First-principles data

harmonic transition-state theory on rev-vdW-DF2 predicts that the reaction Al(Me-amd)(CH3)* → Al(CH3)* + Me-amd* on Ru(10-11) (Me-amd: N,N'-dimethylacetamidinate) (remark: this method missed its lab check on barriers) has a log10 of the forward rate coefficient in s⁻¹ at 200 °C of 9.1, a log10 of the forward rate coefficient in s⁻¹ at 300 °C of 9.8, a log10 of the forward rate coefficient in s⁻¹ at 400 °C of 10.2 and a log10 k_b (s⁻¹ per site, unit coverages) at 300 °C of 6.5.

harmonic transition-state theory on RPBE//rev-vdW-DF2 gives the reaction RhH(PF3)3* → Rh(PF3)3* + H* on Si-terminated MnP-type RhSi(011) (axes b < a < c) a log10 of the forward rate coefficient in s⁻¹ at 200 °C of 12.8, a log10 of the forward rate coefficient in s⁻¹ at 300 °C of 12.9, a log10 of the forward rate coefficient in s⁻¹ at 400 °C of 12.9 and a log10 k_b (s⁻¹ per site, unit coverages) at 300 °C of 9.6.

harmonic transition-state theory on optB88-vdW//rev-vdW-DF2 gives the elementary step CHNH* → HCN* + H* on the Si-terminated (011) surface of IrSi (axes b < a < c) (remark: the same calculation in rev-vdW-DF2 missed its lab check on barriers) a log10 of the forward rate coefficient in s⁻¹ at 200 °C of -3.2, a log10 of the forward rate coefficient in s⁻¹ at 300 °C of -0.4, a log10 of the forward rate coefficient in s⁻¹ at 400 °C of 1.7 and a log10 k_b (s⁻¹ per site, unit coverages) at 300 °C of 4.9.

harmonic transition-state theory on optB88-vdW//rev-vdW-DF2 predicts that the reaction N2* → 2 N* on Al-terminated γ-TiAl(110) (remark: the same calculation in rev-vdW-DF2 missed its lab check on barriers) has a log10 of the forward rate coefficient in s⁻¹ at 200 °C of 10.5, a log10 of the forward rate coefficient in s⁻¹ at 300 °C of 10.9, a log10 of the forward rate coefficient in s⁻¹ at 400 °C of 11.3, a log10 k_b (s⁻¹ per site, unit coverages) at 300 °C of -15.9 and a log10 of the probability of reaction per surface impingement from the gas at 300 °C of 0.0.